DFT results

crystal	symmetry	theory	result
Sc2ZnN	Cmcm	r2SCAN	Bader volume averaged over Sc sites 11.0 Å³; Bader volume averaged over Zn sites 23.8 Å³; Bader volume averaged over N sites 14.4 Å³
monoclinic K₃Sm₂HoO₆	No. 12	r2SCAN	Bader volume averaged over K sites 18.9 Å³; Bader volume averaged over Sm sites 15.9 Å³; Bader volume averaged over Ho sites 13.5 Å³; Bader volume averaged over O sites 16.3 Å³
rhombohedral NdBr₂F	No. 160	r²SCAN+rVV10	Bader volume averaged over Nd sites 17.4 Å³; Bader volume averaged over Br sites 36.5 Å³; Bader volume averaged over F sites 11.6 Å³
cubic Cu₃TiS₄	No. 215	r2SCAN	Bader volume averaged over Cu sites 13.2 Å³; Bader volume averaged over Ti sites 10.5 Å³; Bader volume averaged over S sites 24.2 Å³
K2CuH2F8	P21/c	r2SCAN	Bader volume averaged over K sites 18.9 Å³; Bader volume averaged over Cu sites 6.3 Å³; Bader volume averaged over H sites 1.0 Å³; Bader volume averaged over F sites 15.7 Å³
triclinic C₁₅H₁₄BrNO₃	No. 2	r²SCAN+rVV10	Bader volume averaged over C sites 9.0 Å³; Bader volume averaged over H sites 6.2 Å³; Bader volume averaged over O sites 13.0 Å³; Bader volume averaged over N sites 22.9 Å³; Bader volume averaged over Br sites 34.1 Å³
orthorhombic RbTlCuI₃	No. 63	r²SCAN+rVV10	Bader volume averaged over Rb sites 30.0 Å³; Bader volume averaged over Tl sites 32.7 Å³; Bader volume averaged over Cu sites 17.3 Å³; Bader volume averaged over I sites 49.7 Å³
tetragonal Sc₅Pd₂Bi	No. 140	r2SCAN	Bader volume averaged over Sc sites 13.7 Å³; Bader volume averaged over Pd sites 30.4 Å³; Bader volume averaged over Bi sites 41.0 Å³
monoclinic Na₂CeAcTe₄	No. 10	r²SCAN+rVV10	Bader volume averaged over Na sites 10.5 Å³; Bader volume averaged over Ce sites 23.1 Å³; Bader volume averaged over Ac sites 27.0 Å³; Bader volume averaged over Te sites 52.1 Å³
monoclinic Hf₂TiNi₂Pd₂As₄	No. 6	r2SCAN	Bader volume averaged over Hf sites 13.4 Å³; Bader volume averaged over Ti sites 10.4 Å³; Bader volume averaged over Ni sites 12.8 Å³; Bader volume averaged over Pd sites 18.4 Å³; Bader volume averaged over As sites 20.4 Å³
monoclinic Cs₃Ac₂PaTe₆	No. 12	r²SCAN+rVV10	Bader volume averaged over Cs sites 41.5 Å³; Bader volume averaged over Ac sites 28.2 Å³; Bader volume averaged over Pa sites 25.4 Å³; Bader volume averaged over Te sites 53.2 Å³
monoclinic MgAu₂Sn	No. 6	r2SCAN	Bader volume averaged over Mg sites 6.5 Å³; Bader volume averaged over Au sites 27.0 Å³; Bader volume averaged over Sn sites 20.2 Å³